DFT results

Li2Au5(110) in No. 12, 8.0 Å film by PW91 => calculated band gap 0.0 eV
Mg2SSe(11-20) in No. 156, 6.2 Å film by PBE => electron affinity 3.1 eV
Co2Ir2C in No. 123 by PBE => density of states within about 0.4 eV of the Fermi level 1.296 states/eV per atom, spin polarisation near the Fermi level -32.53 %, largest spin moment on one atom 1.568 μB
MgSc3Ag4 in No. 229 by PET-MAD-S 1.6 (machine-learned potential) => bulk modulus 74 GPa
vacancy-ordered double perovskite cesium hexabromoplatinate(110), 7.5 Å film by r²SCAN+D3(BJ)-ATM => electron affinity 4.8 eV
galena (lead sulfide) in No. 225 by r2SCAN => lattice constant a 5.975 Å [lab value: a = 5.97 Å (rock salt, 298 K)]
Sb2STe2 in No. 160, freestanding sheet, 3 layers by PBEsol+D3(BJ) => calculated band gap 0.0 eV
V13Ni3 in No. 123, Vac_Ni (q = 0) center (site 2 of 3), 32-atom cell by PBEsol => density of states within about 0.4 eV of the Fermi level 1.214 states/eV per atom
HgIn2 in No. 139, Cd_In center, 25% Cd by PW91 => density of states within about 0.4 eV of the Fermi level 0.392 states/eV per atom
Si2GeSn(11-20) in No. 160, 6.1 Å film, hydrogen-capped by LDA => ionization potential 4.7 eV
Hf2ZrSe3Te3 in P3m1, Sn substituting for Hf (site 2 of 2), 1 in 8 by PBE+D3(BJ) => density of states within about 0.4 eV of the Fermi level 0.238 states/eV per atom
beta-gallium(II) sulfide, freestanding sheet, 4 layers by PBE+D3(BJ) => cleavage energy 0.3 J/m2